Relaxed structures from a DFT study of Ga on P's site at the In core of the 90° Shockley partial in InP (F-43m)

They can include metastable forms and reference structures, such as a clean host or a free molecule. Learned potentials proposed many of the starting structures, and made any amorphous part.

The defect in the dipole's cell (GaIn288P287, charge -2), relaxed in r2SCAN:
576
Lattice="20.4103 -20.5032 0.021 22.9027 20.5032 -0.0398 0 0 16.707" pbc="T T T"
P 21.264 -17.518 0.041
In 23.659 -16.659 0.034
P 16.293 -14.093 0.031
P 23.536 -14.099 0.017
In 18.71 -13.239 0.024
In 25.922 -13.214 0.011
P 11.418 -10.686 0.028
P 18.676 -10.675 0.017
In 13.84 -9.81 0.013
In 21.09 -9.822 0.009
P 21.127 -7.26 0.006
In 8.952 -6.386 0.022
In 16.311 -6.382 0.017
In 30.707 -6.413 -0.001
P 37.697 -3.904 0.011
P 8.861 -3.83 0.007
P 16.438 -3.822 0.032
In 3.973 -2.995 0.018
In 18.884 -2.977 0.011
P 39.795 -0.442 -0.005
In 21.684 0.445 -0.001
P 36.906 2.936 0.03
P 22.046 2.991 -0.008
In 39.317 3.848 0.01
In 17.383 3.921 -0.009
P 31.886 6.344 0.022
P 24.589 6.419 -0.013
P 17.445 6.464 -0.007
In 34.313 7.234 0.002
In 19.835 7.301 -0.011
In 27.016 7.257 -0.01
P 27.048 9.819 -0.007
P 19.837 9.851 -0.001
In 15.046 10.66 0.011
In 22.237 10.696 -0.008
In 29.472 10.667 0.003
P 22.184 13.25 0
P 29.439 13.231 -0.013
In 17.396 14.058 -0.003
In 24.589 14.097 -0.01
P 24.467 16.651 -0.01
In 19.65 17.504 -0.003
P 3.62 -0.447 0.086
P 19.263 -0.434 0.056
In 1.207 0.433 0.068
In 31.887 3.759 0.062
P 15.007 13.202 0.055
In 33.202 -3.069 0.222
In 14.506 0.612 0.173
P 33.951 -0.604 0.835
In 11.99 0.671 1.338
P 35.979 -0.607 1.808
P 29.986 -0.492 1.919
P 27.207 -3.86 2.047
P 12.689 -3.725 2.005
In 29.609 -3.034 2.044
In 25.348 0.444 1.965
P 25.692 2.988 2.046
P 11.455 3.131 1.954
In 28.158 3.808 2.042
In 13.812 4.008 2.025
In 9.084 7.285 2.04
P 17.655 -17.508 2.13
In 20.063 -16.652 2.125
P 19.926 -14.096 2.11
P 27.117 -14.099 2.081
In 15.03 -13.281 2.117
In 22.331 -13.245 2.101
P 15.033 -10.698 2.107
P 22.288 -10.687 2.093
P 29.453 -10.677 2.076
In 31.862 -9.883 2.074
In 10.213 -9.794 2.118
In 17.455 -9.827 2.106
In 24.687 -9.824 2.088
P 31.842 -7.352 2.07
P 17.501 -7.257 2.11
P 24.713 -7.269 2.079
P 10.224 -7.215 2.104
In 19.926 -6.405 2.095
In 27.112 -6.415 2.071
In 12.655 -6.297 2.051
P 5.214 -3.848 2.113
P 20.068 -3.844 2.099
In 36.513 -3.116 2.116
In 7.64 -2.981 2.133
In 22.492 -2.97 2.068
In 15.193 -2.911 2.093
P 22.9 -0.428 2.054
In 4.857 0.419 2.148
In 40.885 0.443 2.107
P 4.456 2.967 2.091
P 18.467 2.981 2.093
In 35.551 3.698 2.096
In 6.837 3.848 2.052
In 20.868 3.853 2.085
P 35.509 6.303 2.084
P 20.988 6.414 2.084
P 28.236 6.377 2.068
P 13.855 6.532 2.064
In 30.674 7.221 2.111
In 16.262 7.302 2.082
In 23.394 7.273 2.081
P 16.252 9.84 2.097
P 23.426 9.832 2.086
P 30.699 9.8 2.091
In 18.641 10.696 2.093
In 25.839 10.681 2.083
P 18.582 13.244 2.104
P 25.802 13.241 2.083
In 20.972 14.101 2.09
In 28.219 14.094 2.081
P 20.843 16.653 2.094
In 23.233 17.512 2.077
P 22.894 20.063 2.086
In 34.227 -6.529 2.194
P 7.307 -0.425 2.201
P 15.674 -0.39 2.241
In 18.098 0.429 2.163
P 33.026 2.877 2.209
P 34.163 -4 2.345
In 32.307 0.402 2.516
Ga 11.464 -0.356 3.709
In 28.799 0.416 3.98
P 30.618 -4.079 4.113
In 26.06 -2.986 4.128
In 11.428 -2.895 4.147
P 26.405 -0.44 4.1
P 39.582 -0.431 4.112
In 37.082 0.408 4.118
P 8.007 3.007 4.146
P 14.876 3.046 4.135
In 24.488 3.842 4.143
In 10.349 3.943 4.095
P 10.287 6.483 4.129
P 21.27 -17.523 4.207
In 23.671 -16.672 4.194
P 16.28 -14.114 4.2
P 23.525 -14.116 4.186
In 18.697 -13.255 4.194
In 25.92 -13.264 4.171
P 11.417 -10.701 4.203
P 18.672 -10.691 4.187
P 25.857 -10.711 4.172
In 28.249 -9.869 4.165
In 13.828 -9.784 4.186
In 21.083 -9.836 4.18
P 21.124 -7.277 4.175
P 28.235 -7.332 4.16
P 13.848 -7.2 4.163
In 30.65 -6.594 4.164
In 8.978 -6.366 4.2
In 16.29 -6.363 4.193
In 23.529 -6.408 4.163
P 23.655 -3.851 4.15
P 37.673 -3.865 4.243
P 8.955 -3.808 4.198
P 16.394 -3.797 4.198
In 3.952 -3.006 4.197
In 18.859 -2.968 4.181
P 3.603 -0.457 4.185
P 19.287 -0.431 4.235
In 1.183 0.427 4.195
In 21.728 0.434 4.167
In 8.735 0.515 4.159
In 14.257 0.532 4.224
P 29.344 2.935 4.151
P 22.062 2.982 4.16
P 36.859 2.963 4.172
In 39.296 3.825 4.163
In 17.289 3.853 4.17
P 31.871 6.35 4.223
P 17.401 6.415 4.178
P 24.6 6.403 4.159
In 27.025 7.247 4.159
In 34.311 7.214 4.178
In 12.673 7.323 4.16
In 19.798 7.272 4.173
P 19.82 9.83 4.183
P 27.056 9.812 4.166
P 12.647 9.853 4.161
In 15.059 10.639 4.197
In 22.22 10.687 4.175
In 29.478 10.671 4.178
P 15.024 13.168 4.24
P 22.17 13.244 4.181
P 29.46 13.238 4.166
In 17.384 14.089 4.199
In 24.575 14.092 4.171
P 24.448 16.647 4.168
In 19.622 17.532 4.17
In 31.843 3.772 4.287
In 32.914 -3.135 4.413
P 32.19 -0.648 4.929
P 30.15 -0.663 5.86
In 11.445 0.642 6.108
In 27.088 -6.453 6.248
P 27.145 -3.902 6.226
In 29.546 -3.153 6.184
In 22.503 -2.981 6.246
P 7.277 -0.408 6.153
P 22.91 -0.44 6.243
P 36.057 -0.448 6.247
In 4.837 0.415 6.224
In 25.327 0.448 6.226
In 40.807 0.425 6.224
P 25.679 2.992 6.238
In 20.869 3.842 6.243
In 28.131 3.829 6.227
In 6.834 3.853 6.235
In 9.083 7.284 6.221
In 23.399 7.265 6.247
P 22.867 20.076 6.219
P 17.62 -17.518 6.294
In 20.036 -16.672 6.286
P 19.91 -14.11 6.283
P 27.115 -14.097 6.26
In 22.316 -13.261 6.271
In 15.069 -13.242 6.291
P 15.049 -10.672 6.27
P 22.272 -10.701 6.27
P 29.45 -10.679 6.254
In 31.853 -9.866 6.277
In 10.218 -9.811 6.3
In 17.47 -9.82 6.275
In 24.67 -9.839 6.254
P 17.515 -7.258 6.263
P 24.687 -7.286 6.254
P 31.829 -7.338 6.278
P 10.223 -7.229 6.29
In 34.223 -6.513 6.337
In 19.937 -6.407 6.263
In 12.657 -6.328 6.277
P 20.079 -3.85 6.252
P 5.213 -3.848 6.282
P 12.698 -3.753 6.253
In 7.632 -2.961 6.254
In 36.445 -2.982 6.319
In 15.183 -2.894 6.291
P 15.502 -0.332 6.35
In 18.001 0.436 6.282
P 4.456 2.966 6.252
P 18.458 2.979 6.253
P 11.46 3.171 6.262
In 35.637 3.814 6.302
In 13.861 3.968 6.26
P 20.991 6.406 6.255
P 28.23 6.392 6.254
P 35.557 6.384 6.269
P 13.852 6.502 6.253
In 30.668 7.236 6.305
In 16.254 7.299 6.273
P 16.247 9.84 6.294
P 23.43 9.826 6.258
P 30.696 9.809 6.274
In 18.635 10.703 6.271
In 25.844 10.675 6.255
P 25.805 13.238 6.255
P 18.575 13.252 6.289
In 20.963 14.118 6.264
In 28.221 14.093 6.251
P 20.829 16.672 6.263
In 23.221 17.527 6.251
P 34.145 -3.994 6.423
P 33.195 2.965 6.361
In 33.631 0.453 6.697
In 29.153 0.399 8.14
P 10.603 -0.476 8.222
P 26.626 -0.438 8.228
In 25.906 -13.228 8.331
P 25.86 -10.68 8.341
In 28.257 -9.838 8.338
P 13.888 -7.253 8.341
P 28.252 -7.297 8.341
In 23.532 -6.402 8.347
P 30.649 -3.952 8.317
P 16.45 -3.827 8.329
P 23.671 -3.841 8.337
In 11.3 -2.97 8.28
In 18.899 -2.978 8.342
In 26.081 -2.96 8.32
P 3.665 -0.427 8.339
P 19.3 -0.438 8.31
P 39.693 -0.43 8.337
In 1.209 0.422 8.33
In 21.72 0.44 8.308
P 7.963 2.995 8.343
P 22.058 2.989 8.332
P 29.402 2.95 8.283
In 24.483 3.857 8.325
P 24.597 6.414 8.34
P 10.26 6.497 8.328
In 12.664 7.3 8.346
In 19.838 7.307 8.346
In 27.024 7.251 8.345
P 12.651 9.832 8.339
P 27.053 9.815 8.348
In 22.239 10.708 8.345
P 29.443 13.232 8.348
P 22.186 13.263 8.346
In 24.591 14.11 8.341
P 24.47 16.667 8.332
P 21.257 -17.528 8.366
In 23.653 -16.675 8.351
P 16.285 -14.108 8.382
P 23.525 -14.115 8.353
In 18.698 -13.249 8.374
P 11.422 -10.703 8.394
P 18.671 -10.683 8.367
In 13.843 -9.823 8.37
In 21.084 -9.829 8.359
P 21.123 -7.266 8.357
In 30.651 -6.482 8.357
In 8.955 -6.39 8.374
In 16.317 -6.389 8.352
P 8.865 -3.831 8.371
P 37.637 -3.842 8.408
In 3.977 -2.981 8.372
In 37.213 0.344 8.427
In 8.217 0.427 8.36
P 36.877 2.927 8.371
P 15.014 3.13 8.35
In 31.893 3.753 8.441
In 39.283 3.826 8.356
In 17.387 3.924 8.354
In 10.3 3.964 8.362
P 31.889 6.339 8.388
P 17.448 6.467 8.359
In 34.323 7.211 8.376
P 19.841 9.857 8.355
In 15.044 10.679 8.381
In 29.475 10.666 8.363
P 14.99 13.217 8.427
In 17.36 14.119 8.369
In 19.601 17.529 8.351
In 33 -3.053 8.496
In 14.535 0.615 8.562
P 33.662 -0.696 8.885
In 12.095 0.62 9.936
P 12.761 -3.747 10.312
In 25.375 0.435 10.317
P 27.09 -14.05 10.421
In 22.329 -13.25 10.443
P 22.283 -10.691 10.444
P 29.449 -10.646 10.431
In 31.864 -9.857 10.44
In 24.681 -9.829 10.436
P 24.7 -7.274 10.436
P 31.852 -7.33 10.429
In 19.93 -6.401 10.446
In 27.097 -6.418 10.426
In 12.675 -6.326 10.4
P 27.182 -3.866 10.417
P 20.074 -3.837 10.443
In 22.503 -2.967 10.422
In 29.581 -3.036 10.412
In 15.276 -2.931 10.419
P 29.963 -0.503 10.352
P 22.916 -0.424 10.39
In 40.908 0.433 10.403
P 4.405 2.972 10.432
P 18.511 2.992 10.437
P 25.706 2.985 10.398
P 11.448 3.066 10.415
In 28.175 3.799 10.399
In 6.757 3.908 10.395
In 20.903 3.865 10.43
In 13.809 3.971 10.416
P 21.006 6.423 10.434
P 28.247 6.374 10.423
P 13.851 6.503 10.442
In 9.061 7.324 10.403
In 16.254 7.298 10.445
In 23.409 7.285 10.43
P 23.437 9.844 10.434
In 18.634 10.703 10.441
In 25.85 10.696 10.434
P 18.577 13.251 10.443
P 25.814 13.258 10.433
In 20.967 14.109 10.434
In 28.232 14.118 10.437
P 20.841 16.657 10.423
In 23.228 17.517 10.415
P 22.926 20.069 10.374
P 17.645 -17.516 10.47
In 20.049 -16.661 10.457
P 19.927 -14.101 10.455
In 15.032 -13.291 10.475
P 15.04 -10.705 10.464
In 10.219 -9.787 10.479
In 17.459 -9.826 10.457
P 17.504 -7.253 10.455
P 10.232 -7.197 10.463
In 34.219 -6.422 10.547
P 5.235 -3.824 10.47
In 7.659 -2.928 10.49
In 36.485 -2.87 10.502
P 15.899 -0.439 10.469
P 36.047 -0.389 10.539
In 4.806 0.425 10.471
In 18.269 0.434 10.453
In 35.587 3.643 10.49
P 35.522 6.272 10.452
In 30.688 7.214 10.481
P 16.247 9.84 10.459
P 30.707 9.802 10.451
P 34.149 -3.897 10.628
P 7.254 -0.385 10.557
P 33.056 2.833 10.562
In 32.377 0.319 10.776
P 12.378 -0.451 12.252
In 28.793 0.423 12.381
In 37.443 0.413 12.431
In 23.635 -16.663 12.544
P 23.515 -14.107 12.538
In 18.721 -13.237 12.546
In 25.904 -13.245 12.529
P 18.683 -10.674 12.543
P 25.854 -10.694 12.527
In 13.835 -9.787 12.54
In 21.095 -9.825 12.535
In 28.243 -9.841 12.517
P 21.126 -7.264 12.534
P 28.24 -7.307 12.515
P 13.859 -7.201 12.523
In 30.656 -6.564 12.515
In 16.303 -6.368 12.545
In 23.532 -6.401 12.525
P 30.641 -4.051 12.477
P 37.706 -3.856 12.538
P 23.655 -3.843 12.519
In 3.946 -2.997 12.547
In 18.884 -2.962 12.533
In 26.063 -2.982 12.506
In 11.645 -2.909 12.464
P 3.563 -0.452 12.513
P 26.394 -0.435 12.482
In 1.159 0.43 12.516
In 21.771 0.441 12.515
P 29.355 2.938 12.519
P 14.937 2.985 12.483
P 22.086 2.992 12.511
P 7.886 3.119 12.495
In 17.323 3.849 12.518
In 24.508 3.855 12.491
In 39.328 3.851 12.526
In 10.268 3.975 12.492
P 17.413 6.408 12.528
P 24.617 6.419 12.508
P 10.262 6.513 12.48
In 34.32 7.208 12.526
In 12.661 7.321 12.524
In 19.807 7.271 12.52
In 27.041 7.272 12.504
P 19.825 9.826 12.523
P 27.081 9.844 12.515
P 12.647 9.855 12.52
In 15.051 10.67 12.547
In 22.223 10.689 12.522
In 29.506 10.72 12.528
P 22.172 13.243 12.522
P 29.511 13.303 12.518
In 17.392 14.107 12.536
In 24.575 14.095 12.518
P 24.445 16.649 12.509
In 19.664 17.528 12.526
P 21.24 -17.521 12.554
P 16.311 -14.091 12.556
P 11.423 -10.701 12.558
In 9.034 -6.254 12.552
P 16.42 -3.801 12.553
P 9.07 -3.645 12.552
P 19.341 -0.429 12.587
P 39.871 -0.426 12.557
In 14.756 0.413 12.569
P 36.929 2.962 12.573
In 31.88 3.714 12.643
P 31.889 6.313 12.585
P 15.022 13.205 12.579
In 32.944 -3.091 12.732
In 8.383 0.598 12.67
P 32.274 -0.608 13.366
In 10.851 0.604 13.951
P 30.204 -0.624 14.248
P 36.257 -0.455 14.529
P 11.442 3.046 14.53
P 19.927 -14.092 14.642
P 27.092 -14.062 14.628
In 15.084 -13.232 14.64
In 22.333 -13.245 14.635
P 15.057 -10.662 14.627
P 22.286 -10.686 14.628
P 29.45 -10.643 14.605
In 10.219 -9.786 14.64
In 17.477 -9.809 14.631
In 24.685 -9.826 14.619
In 31.858 -9.838 14.628
P 24.706 -7.271 14.614
P 31.851 -7.304 14.626
P 10.231 -7.198 14.637
P 17.514 -7.245 14.629
In 19.937 -6.397 14.623
In 27.107 -6.431 14.61
In 12.669 -6.315 14.634
P 5.21 -3.854 14.625
P 27.193 -3.88 14.595
P 20.071 -3.838 14.623
P 12.737 -3.73 14.645
In 29.599 -3.109 14.551
In 22.495 -2.971 14.61
In 36.537 -3.002 14.624
In 7.622 -2.93 14.616
P 7.011 -0.439 14.596
P 22.88 -0.428 14.63
In 4.647 0.418 14.636
In 25.292 0.463 14.589
In 40.987 0.455 14.637
P 4.393 2.978 14.618
P 18.488 2.986 14.609
P 25.676 3.004 14.597
In 35.687 3.835 14.647
In 6.761 3.889 14.613
In 13.829 3.877 14.581
In 20.892 3.851 14.595
In 28.127 3.853 14.572
P 13.842 6.432 14.587
P 21 6.412 14.605
P 28.23 6.413 14.605
P 35.569 6.4 14.627
In 30.674 7.242 14.64
In 9.062 7.321 14.568
In 16.234 7.275 14.614
In 23.405 7.271 14.595
P 16.24 9.822 14.63
P 23.432 9.831 14.607
P 30.702 9.821 14.621
In 18.633 10.678 14.613
In 25.845 10.678 14.604
P 18.589 13.225 14.614
P 25.803 13.238 14.603
In 20.976 14.097 14.617
In 28.218 14.096 14.599
P 20.857 16.647 14.617
In 23.243 17.516 14.61
P 22.988 20.074 14.622
P 17.651 -17.506 14.668
In 20.056 -16.651 14.656
In 34.245 -6.474 14.687
In 15.234 -2.917 14.667
In 18.117 0.44 14.671
P 33.256 2.924 14.748
P 34.202 -3.935 14.762
P 15.668 -0.38 14.79
In 33.92 0.434 15.058
P 10.571 -0.455 16.272
In 29.097 0.435 16.46
P 26.597 -0.425 16.583
In 37.386 0.392 16.612
P 29.39 2.974 16.631
In 10.283 3.95 16.595
P 10.254 6.488 16.639
P 25.884 -10.661 16.709
In 28.282 -9.806 16.7
P 28.303 -7.254 16.697
P 13.881 -7.239 16.703
In 23.537 -6.397 16.702
P 30.788 -3.853 16.678
P 23.674 -3.836 16.693
In 26.083 -2.954 16.669
In 11.281 -2.909 16.65
In 8.201 0.373 16.675
P 7.956 2.96 16.659
P 15.015 3.119 16.686
In 24.471 3.863 16.682
In 12.66 7.284 16.664
P 12.651 9.82 16.675
